Calculated properties

GFN1-xTB (tight binding) run on monoclinic HfGeSi₄N₈ (Pm) (remark: without LO-TO splitting) finished: highest phonon wavenumber at q = 0 (without LO–TO splitting) = 984 cm^-1